r²SCAN gives the point defect F_{N} in gallium mononitride (charge state 0) (remark: such values missed their lab check) an initial-state N 1s core-level shift (CLS) in binding energy vs. pristine bulk, mean over 2 atoms 2.6 Å from the defect centre of -0.03 eV, a ΔEB(N 1s) w.r.t. perfect bulk (initial-state approx., 1 atom, 2.8 Å from defect center) of -0.01 eV, a ΔEB(N 1s) w.r.t. perfect bulk (initial-state approx., 1 atom, 2.9 Å from defect center) of 0.10 eV, a ΔEB(N 1s) w.r.t. perfect bulk (initial-state approx., 1 atom, 3.0 Å from defect center) of 0.24 eV, a ΔEB(N 1s) w.r.t. perfect bulk (initial-state approx., 1 atom, 3.3 Å from defect center) of 0.25 eV and a ΔEB(N 1s) w.r.t. perfect bulk (initial-state approx., 1 atom, 3.4 Å from defect center) of 0.32 eV.
r²SCAN gives the point defect Hg_{Si} in β-trisilicon tetranitride (charge state -2) (remark: such values missed their lab check) an initial-state N 1s BE shift vs. pristine bulk (one atom at 2.1 Å from the defect center, lower-valued of 2 distinct environments there) of -2.34 eV, a mean N 1s BE shift vs. defect-free bulk in the initial-state approximation (2 atoms 2.1 Å from the defect centre, higher-valued of 2 groups at this distance) of -2.24 eV, a ΔEB(N 1s) w.r.t. perfect bulk (initial-state approx., 1 atom, 2.2 Å from defect center) of -2.34 eV, a ΔEB(N 1s) w.r.t. perfect bulk (initial-state approx., 1 atom, 3.1 Å from defect center) of -0.87 eV, a ΔEB(N 1s) w.r.t. perfect bulk (initial-state approx., 1 atom, 3.2 Å from defect center) of -0.82 eV and a ΔEB(N 1s) w.r.t. perfect bulk (initial-state approx., 1 atom, 3.4 Å from defect center) of -0.81 eV.
r²SCAN gives the point defect As_{Al} in aluminium nitride (charge state 0) (remark: such values missed their lab check) an initial-state N 1s core-level shift (CLS) in binding energy vs. pristine bulk, mean over 3 atoms 1.9 Å from the defect centre of 0.99 eV, a ΔEB(N 1s) w.r.t. perfect bulk (initial-state approx., 1 atom, 2.7 Å from defect center) of -1.28 eV and an initial-state N 1s core-level shift (CLS) in binding energy vs. pristine bulk, mean over 3 atoms 4.9 Å from the defect centre of -0.58 eV.